Simulation summary

monoclinic HfO2 (P21/c), Ru on Hf's site, in its lowest form at each charge / DD-r2SCAN (remark: the supercell may bias an open shell's anisotropy; not checked against measurements) / lowest principal value of the elastic dipole (positive if it expands the crystal) (charge -1, Fermi level at the valence band top) -5.9 eV / middle principal value of the elastic dipole (positive if it expands the crystal) (charge -1, Fermi level at the valence band top) 0.8 eV / highest principal value of the elastic dipole (positive if it expands the crystal) (charge -1, Fermi level at the valence band top) 4.4 eV
4H-SiC (P63mc), interstitial Au, in its lowest form at each charge / DFT (r2SCAN) (remark: not checked against measurements) / lowest principal value of the elastic dipole (positive if it expands the crystal) (charge +2, Fermi level at the valence band top) 20.6 eV / middle principal value of the elastic dipole (positive if it expands the crystal) (charge +2, Fermi level at the valence band top) 26.5 eV / highest principal value of the elastic dipole (positive if it expands the crystal) (charge +2, Fermi level at the valence band top) 28.5 eV
diamond cubic elemental silicon, Zn_Si–Va_Si complex, in its lowest form at each charge / DD-r2SCAN / lowest principal value of the elastic dipole (positive if it expands the crystal) (charge -1, Fermi level at the valence band top) -24.4 eV / middle principal value of the elastic dipole (positive if it expands the crystal) (charge -1, Fermi level at the valence band top) -13.7 eV / highest principal value of the elastic dipole (positive if it expands the crystal) (charge -1, Fermi level at the valence band top) -6.3 eV
wurtzite aluminium nitride, C_N–Si_Al complex, in its lowest form at each charge / DFT (r2SCAN) (remark: not checked against measurements) / lowest principal value of the elastic dipole (positive if it expands the crystal) (charge +1, Fermi level at the valence band top) -1.8 eV / middle principal value of the elastic dipole (positive if it expands the crystal) (charge +1, Fermi level at the valence band top) -1.2 eV / highest principal value of the elastic dipole (positive if it expands the crystal) (charge +1, Fermi level at the valence band top) 4.6 eV